{"compound": "corundum-type In2O3", "space_group": "R-3c", "system": "(10-11) surface, 4.6 Å film", "method": "DFT-PBE", "calculated band gap [eV]": 1.0, "measured": "bulk In2O3 (corundum (α), R-3c): optical gap = 3.7 eV"}
{"compound": "6H-ZnS", "space_group": "P63mc", "system": "(10-10) surface, 4.4 Å film", "method": "DFT (LDA)", "calculated band gap [eV]": 0.6, "measured": "bulk ZnS (6H, P63mc): band gap = 3.84 eV"}
{"compound": "Na2ThF6", "space_group": "P-62m, no. 189", "method": "DFT-HSE06", "calculated band gap [eV]": 9.1}
{"compound": "Ti2SiGe (100) surface", "space_group": "Pmn2_1, no. 31", "system": "thickness t = 3.7 Å", "method": "BLYP", "calculated band gap [eV]": 0.0}